- perovskite LaZrNO2, neutral N self-interstitial, cell size N_atoms = 40: DFT (r2SCAN) net spin moment of the cell 1 μB, largest spin moment on one atom 0.228 μB
- Pd2Te3 (space group R-3m), neutral antisite Pd on the Te sublattice (3-fold site), Pd-rich limit, 35-atom supercell: hybrid DFT (HSE06) (remark: doubtful: it includes the strain energy of another functional's geometry) formation energy -0.44 eV
- Ba2Pd6AlB (space group C2/m), neutral H interstitial, 30-atom cell, from the pure elements: optB88-vdW (remark: doubtful: it includes the strain energy of another functional's geometry) formation energy 0.26 eV
- Ba3As2O2Se6 (space group P-3m1): hybrid DFT (HSE06) (remark: doubtful) hole mass (harmonic mean over directions) 0.688 m_e
- Fe2Co3Pt4 (space group C2/m): DFT-PBEsol shortest distance between two atoms 2.530 Å
- BaAg3Te3 (space group R-3), I on the Te site, 1 out of 12: MACE-MPA-0 (machine-learned potential) substitution energy -1.26 eV
- CaV2O6 (space group C2/c): hybrid DFT (HSE06) lattice constant a 10.59 Å, lattice constant b 9.891 Å, lattice constant c 5.909 Å
- ScPt5P (space group P4/mmm), neutral antisite Sc on the Pt sublattice (11-fold site), 28 atoms per supercell, pure elements as reference: DFT-PBEsol formation energy -0.35 eV
- orthorhombic BeSiN2(100) surface (space group Pna21), thickness t = 5.0 Å: DFT (r2SCAN) electron affinity 2.48 eV
- Pd13Ag3 (space group Amm2): TM density of states within about 0.4 eV of the Fermi level 1.409 states/eV per atom
- Pb7Se6Te (space group R-3m), neutral Se-on-Pb antisite (site 3 of 4), 42-atom cell: DFT (r2SCAN) (remark: doubtful) calculated widest gap near the Fermi level 0.399 eV
- BeCu2Br4 (space group I-42m): r²SCAN+SOC (remark: doubtful: it includes the strain energy of another functional's geometry) formation energy -0.78 eV per atom
- TiVO4, (010) film, about 8 Å thick ({100} on the underlying tetragonal axes): DFT-PBEsol lattice constant a 3.727 Å, lattice constant b 9.370 Å, mean distance to the nearest neighbour 1.816 Å, height between the outermost atoms 6.155 Å
- GaSn2Sb (space group I-42d), (110) surface, 6.7 Å film: DFT-PBEsol surface energy 0.57 J/m²
- Mn2CrCGe(100) surface (space group I4/mcm), thickness t = 10.4 Å: DFT (r2SCAN) density of states within about 0.2 eV of the Fermi level 0.510 states/eV per atom, spin polarisation near the Fermi level -16.21 %, largest spin moment on one atom 3.325 μB
- BaMg2AgSi(100) surface (space group I4mm), thickness t = 6.8 Å: DFT-PBEsol surface energy 0.91 J/m²
- Fe5PtPdNi3 (space group P4mm): PET-OMat-S (machine-learned potential) formation energy -0.07 eV per atom
- ScSH(11-20) surface (space group P-6m2), thickness t = 6.9 Å: TASK ionization potential 5.48 eV
- Sr4Mg3Zn2(110) surface (space group C2/m), thickness t = 17.0 Å: hybrid DFT (HSE06) density of states within about 0.2 eV of the Fermi level 0.718 states/eV per atom
- La3FeC3 (space group Cmcm): DFT-PBEsol (remark: without LO-TO splitting) highest zone-center phonon frequency 706 cm⁻¹
- Ba2Sr7 (space group P-31m), neutral antisite Sr on the Ba sublattice, cell size N_atoms = 27: DFT-PBEsol calculated gap between filled and empty levels 0.000 eV
- 1T-SiTe2 (space group P-3m1), Br on the Te site, 1 out of 18: PET-OMat-S (machine-learned potential) (remark: doubtful: it includes the strain energy of another functional's geometry) substitution energy -1.05 eV
- ScInGa2O6 (space group Cm), N on the O site (next to 3 Ga), 1 out of 18: r²SCAN+D3(BJ)-ATM calculated widest gap near the Fermi level 2.111 eV, calculated gap between filled and empty levels 2.111 eV
- MnFeAl2 (space group I-4m2), (100) surface, 3.6 Å film: TASK density of states within about 0.2 eV of the Fermi level 0.421 states/eV per atom, spin polarisation near the Fermi level -0.81 %, largest spin moment on one atom 3.722 μB
- AgInSe2 (space group R-3m), P substituting for In, 1 in 7: hybrid DFT (HSE06) density of states within about 0.4 eV of the Fermi level 0.035 states/eV per atom
- ScAgSn2Se4 (space group P2/m): rev-vdW-DF2 calculated gap between filled and empty levels 0.117 eV
- ZrMn6AlSn5 (space group P-6m2): DFT (r2SCAN) density of states within about 0.4 eV of the Fermi level 0.503 states/eV per atom, spin polarisation near the Fermi level -18.00 %, largest spin moment on one atom 2.631 μB
- L12 AuCu3, Al on the Cu site, 1 out of 24: r²SCAN+rVV10+SOC (remark: doubtful) density of states within about 0.4 eV of the Fermi level 0.294 states/eV per atom
- K2MgSnS4 (space group I-42m): r²SCAN+rVV10 volume 24.4 Å³ per atom
- ScAsS4 (space group I-4): DFT (r2SCAN) hole mass (harmonic mean over directions) 1.774 m_e
- Hf3RhCo2 (space group P4/mmm), neutral Co vacancy, 24-atom cell, from the pure elements: r²SCAN+rVV10 formation energy 1.98 eV
- Ti8C3N2 (space group C2/m): DFT (LDA) density of states within about 0.4 eV of the Fermi level 0.483 states/eV per atom